DFT results

We ran r2SCAN on N3Ti2Zr (P-3m1) and found that its cell length a is 3.087 angstrom and its cell length c is 7.548 angstrom.
When the (010) AsGa3PSb surface (Cm) (film 8.1 angstroms in thickness) is calculated with PBEsol, the surface energy γ is 0.64 J/m².
We ran PBEsol on the (11-20) surface of GeSi3 (R3m) (15.5 Å film, hydrogen-capped) and found that its calculated band gap Eg is 0.71 eV.
When a neutral tin-on-cobalt antisite in quaternary Heusler CoMnNiSn (supercell size: 32 atoms) is calculated with revPBE, the DOS near EF (about ±0.4 eV) is 0.671 states/eV per atom, the spin polarization around the Fermi energy is -34.90 %, the total magnetic moment per cell is 39.12 μB and the maximum local spin moment is 3.621 μB.
When a sheet of CdSnS2 (R3m) (2 layers) is calculated with revTPSS, the calculated Eg^dir is 0.752 eV.
When the (001) MoTe2 surface (Pa-3) (film 6.8 angstroms in thickness) is calculated with PBE (remark: doubtful: the cells may differ in a second way, such as a distortion that only some of them made, so their differences needn't come from the stated change), the mean nearest-neighbour (NN) spacing is 2.790 angstrom, the vertical distance between the film's topmost and bottommost nuclei is 3.343 angstrom and the smallest interatomic separation is 2.788 angstrom.
When the (11-20) B4 MgSe surface (film 10.5 angstroms in thickness) is calculated with HSE06@PBE, the E_vac − E_CBM is 3.08 eV.
When a neutral Mg vacancy (site 2 of 2) in CdMg2ZnO4 (Pm) (32-atom cell, from the pure elements) is calculated with PBEsol, the E_f is 8.61 eV.